DFT results

DFT (r2SCAN) predicts that EuMoCoP2 (I-4m2) (remark: doubtful: it relaxed to a cell whose proportions differ from the given one's by over 8%) has a net magnetization of 1.27 Bohr magnetons per atom.
PBEsol+D3(BJ) gives chalcopyrite AgAlS2 a static dielectric constant κ of 8.1.
HISS+SOC gives Pb2S3 (R-3m) (at the lattice parameters of Sn2S3) a calculated band-gap energy of 0.00 eV.
Measurements on Ag2ZnGeS4 (phase not stated) find a formation enthalpy of -449.2 kJ/mol (298.15 K, from equilibrium with GeS, GeS2 and ZnS, extrapolated from about 500 K, EMF of galvanic cells). PET-OMAD-S+D3(BJ) (machine-learned potential) gives Ag2ZnGeS4 (Pc) an E_f of -0.44 eV/atom.